formula  case  functional  remark  computed doping-induced change in the separation of the host-like conduction and valence band edges [eV]
heavily doped Ge (Fd-3m) with In substituting for 0.781% of the host atoms (3.4×10²⁰ cm⁻³)  periodic charge-neutral doping, pristine r2SCAN lattice constants, SOC not included, using the L-valley conduction band edge  TASK on r2SCAN geometries  the same calculation in HSE06 missed its lab check; the band edge that is followed isn't the host's outermost in this method  -0.059
heavily Ge-doped GaN (P6₃mc) at a doping level of 9.2×10²⁰ cm⁻³ (2.08% of Ga replaced)  neutral dopants arranged periodically, fixed undoped r2SCAN cell, without spin-orbit interaction  TASK on r2SCAN geometries  the same calculation in HSE06 missed its lab check  -0.062
R3m-phase InGaZnO4 doped on the In site at Ti/(Ti + In) = 25 at.% (3.1×10²¹ Ti atoms/cm³)  non-SOC calculation, crystal with distinct Ga and Zn layers, ordered array of charge-neutral dopants, undoped lattice constants from r2SCAN  HSE06 on r2SCAN geometries  this method missed its lab check; other states lie between the host-like edges  0.289
Ga-doped In2O3 (Ia-3, 9.5×10²⁰ cm⁻³, 3.12% of In sites substituted)  neutral dopants periodically arranged on sites of symmetry -3 with 6-fold oxygen coordination, undoped lattice constants from r2SCAN, SOC omitted  HSE06 on r2SCAN geometries  this method missed its lab check; another form is close in energy, and other methods may prefer it  -0.028
Al-doped Si3Ge (P-4m2, 3.12% of Ge sites substituted, 3.8×10²⁰ cm⁻³)  neutral dopants arranged periodically in an ordered alloy, fixed undoped r2SCAN cell, without spin-orbit interaction  DFT (r2SCAN)  the same calculation in HSE06 missed its lab check  -0.032
Ge-doped SnO2 (P42/mnm, 6.25% of Sn sites substituted, 1.7×10²¹ cm⁻³)  neutral dopants arranged periodically, fixed undoped r2SCAN cell, without spin-orbit interaction  TASK on r2SCAN geometries  the same calculation in HSE06 missed its lab check  -0.214
3C-SiC (F-43m) with Sn on 0.926% of the C sites (4.5×10²⁰ cm⁻³)  periodic array of neutral dopants, at the undoped r2SCAN lattice, no spin-orbit coupling  DFT (r2SCAN)  the same calculation in HSE06 missed its lab check; other states lie between the host-like edges  0.073
3C polytype of SiC (F-43m) with nitrogen substituting for 6.25% of the carbon at a dopant density of 3.0×10²¹ cm⁻³  neutral dopants arranged periodically, fixed undoped r2SCAN cell, without spin-orbit interaction  TASK on r2SCAN geometries  the same calculation in HSE06 missed its lab check  -0.009
Tl-doped In2O3 (Ia-3, 6.25% of In sites substituted, 1.9×10²¹ cm⁻³)  neutral dopants periodically arranged on sites of symmetry 2 with 6-fold oxygen coordination, undoped lattice constants from r2SCAN, SOC omitted  DFT (r2SCAN)  the same calculation in HSE06 missed its lab check; another form is close in energy, and other methods may prefer it; other states lie between the host-like edges  -0.145
Mo-doped ZnO (P63mc, 2.78% of Zn sites substituted, 1.2×10²¹ cm⁻³)  non-SOC calculation, ordered array of charge-neutral dopants, undoped r2SCAN cell parameters, dopant point group 3m  TASK on r2SCAN geometries  the same calculation in HSE06 missed its lab check; dopant states pin the Fermi level, so the carrier count is an estimate  -0.090
Si3Ge (P-4m2) with Sb on 3.12% of the Ge sites (3.8×10²⁰ cm⁻³)  ordered alloy, periodic array of neutral dopants, at the undoped r2SCAN lattice, no spin-orbit coupling  TASK on r2SCAN geometries  the same calculation in HSE06 missed its lab check  -0.068
R3m phase of InGaZnO4 with hafnium impurities occupying 6.25% of the zinc lattice sites (7.7×10²⁰ per cm³)  non-SOC calculation, crystal with distinct Ga and Zn layers, ordered array of charge-neutral dopants, undoped lattice constants from r2SCAN  TASK on r2SCAN geometries  the same calculation in HSE06 missed its lab check  -0.010
2H-WSe2 (P63/mmc) with As on 1% of the Se sites (3.2×10²⁰ cm⁻³)  bulk layered crystal, periodic array of neutral dopants, at the undoped r2SCAN+rVV10 lattice, no spin-orbit coupling  r2SCAN on r2SCAN+rVV10 geometries  the same calculation in HSE06 missed its lab check  -0.028
heavily doped Ge (Fd-3m) with Sn substituting for 0.781% of the host atoms (3.4×10²⁰ cm⁻³)  periodic charge-neutral doping, pristine r2SCAN lattice constants, SOC not included, using the L-valley conduction band edge  TASK on r2SCAN geometries  the same calculation in HSE06 missed its lab check; other states lie between the host-like edges; the band edge that is followed isn't the host's outermost in this method  -0.005
heavily doped SiGe (F-43m) with 3.7% substitution of Ge by Al ([Al] = 8.7×10²⁰ cm⁻³)  neutral dopants arranged periodically in an ordered alloy, fixed undoped r2SCAN cell, without spin-orbit interaction  DFT (r2SCAN)  the same calculation in HSE06 missed its lab check  -0.060
3C-SiC (F-43m) with Sb on 1.56% of the Si sites (7.6×10²⁰ cm⁻³)  periodic array of neutral dopants, at the undoped r2SCAN lattice, no spin-orbit coupling  TASK on r2SCAN geometries  the same calculation in HSE06 missed its lab check  -0.030
heavily doped Si (Fd-3m) with Ga substituting for 0.781% of the host atoms (3.9×10²⁰ cm⁻³)  neutral dopants arranged periodically, fixed undoped r2SCAN cell, without spin-orbit interaction  DFT (r2SCAN)  the same calculation in HSE06 missed its lab check  -0.055
GaN (P63mc) with Sn on 2.08% of the Ga sites (9.2×10²⁰ cm⁻³)  periodic array of neutral dopants, at the undoped r2SCAN lattice, no spin-orbit coupling  HSE06 on r2SCAN geometries  this method missed its lab check  -0.181
Lu-doped In2O3 (Ia-3, 6.25% of In sites substituted, 1.9×10²¹ cm⁻³)  neutral dopants periodically arranged on sites of symmetry 2 with 6-fold oxygen coordination, undoped lattice constants from r2SCAN, SOC omitted  TASK on r2SCAN geometries  the same calculation in HSE06 missed its lab check; another form is close in energy, and other methods may prefer it  0.203
Ge-doped In2O3 (Ia-3, 6.25% of In sites substituted, 1.9×10²¹ cm⁻³)  neutral dopants periodically arranged on sites of symmetry -3 with 6-fold oxygen coordination, undoped lattice constants from r2SCAN, SOC omitted  TASK on r2SCAN geometries  the same calculation in HSE06 missed its lab check; another form is close in energy, and other methods may prefer it  -0.224
SiGe (F-43m) at 6.25% P occupancy of the Ge site (1.5×10²¹ P atoms per cm³)  neutral dopants arranged periodically in an ordered alloy, fixed undoped r2SCAN cell, without spin-orbit interaction  HSE06 on r2SCAN geometries  this method missed its lab check  -0.025
3C-SiC (F-43m) with Ge on 3.7% of the Si sites (1.8×10²¹ cm⁻³)  periodic array of neutral dopants, at the undoped r2SCAN lattice, no spin-orbit coupling  LAK on r2SCAN geometries  the same calculation in HSE06 missed its lab check  0.005
F-43m 3C-SiC with 1.56% P occupancy of the C site (7.6×10²⁰ cm⁻³)  neutral dopants arranged periodically, fixed undoped r2SCAN cell, without spin-orbit interaction  TASK on r2SCAN geometries  the same calculation in HSE06 missed its lab check  -0.075
InGaZnO4 (R3m) with Zr on 25% of the In sites (3.1×10²¹ cm⁻³)  crystal with Ga and Zn in separate layers, periodic array of neutral dopants, at the undoped r2SCAN lattice, no spin-orbit coupling  TASK on r2SCAN geometries  the same calculation in HSE06 missed its lab check  0.096
heavily doped InAs (F-43m) with 3.12% substitution of In by Mg ([Mg] = 5.6×10²⁰ cm⁻³)  periodically arranged neutral impurities, cell dimensions from r2SCAN+rVV10 for the undoped crystal, no spin-orbit interaction  HSE06 on r2SCAN geometries  this method missed its lab check  0.054
3C polytype of SiC (F-43m) with tellurium substituting for 3.7% of the carbon at a dopant density of 1.8×10²¹ cm⁻³  neutral dopants arranged periodically, fixed undoped r2SCAN cell, without spin-orbit interaction  DFT (r2SCAN)  the same calculation in HSE06 missed its lab check; its carriers just fill a band of the ordered array, and might be free in a random alloy  -0.543
4H-SiC (P63mc) with Ga on 0.781% of the Si sites (3.8×10²⁰ cm⁻³)  periodic array of neutral dopants, site beside 4 C (hexagonal), at the undoped r2SCAN lattice, site symmetry 3m, no spin-orbit coupling  DFT (r2SCAN)  the same calculation in HSE06 missed its lab check; another form is close in energy, and other methods may prefer it  -0.060
2H-MoS2 (P63/mmc) with V on 4.17% of the Mo sites (7.7×10²⁰ cm⁻³)  bulk layered crystal, periodic array of neutral dopants, at the undoped r2SCAN+rVV10 lattice, no spin-orbit coupling  r2SCAN on r2SCAN+rVV10 geometries  the same calculation in HSE06 missed its lab check  -0.046
SiGe (F-43m) at 6.25% Bi occupancy of the Si site (1.5×10²¹ Bi atoms per cm³)  neutral dopants arranged periodically in an ordered alloy, fixed undoped r2SCAN cell, without spin-orbit interaction  TASK on r2SCAN geometries  the same calculation in HSE06 missed its lab check  -0.140
Ge (Fd-3m) with Bi on 0.463% of the Ge sites (2.0×10²⁰ cm⁻³)  periodic array of neutral dopants, at the undoped r2SCAN lattice, no spin-orbit coupling, conduction band edge taken at L  LAK on r2SCAN geometries  the same calculation in HSE06 missed its lab check  -0.023
heavily doped SiGe (F-43m) with 1.56% substitution of Ge by Ga ([Ga] = 3.7×10²⁰ cm⁻³)  neutral dopants arranged periodically in an ordered alloy, fixed undoped r2SCAN cell, without spin-orbit interaction  LAK on r2SCAN geometries  the same calculation in HSE06 missed its lab check  -0.039
F-substituted β-Ga2O3 (C2/m, F on O sites, F/(F+O) = 5.56 at.%, 3.2×10²¹ cm⁻³)  uncharged dopants in a regular array, each next to 3 gallium atoms (1 in tetrahedral positions), r2SCAN lattice as before doping, mirror-only site symmetry, SOC ignored  HSE06 on r2SCAN geometries  this method missed its lab check; another form is close in energy, and other methods may prefer it  -0.415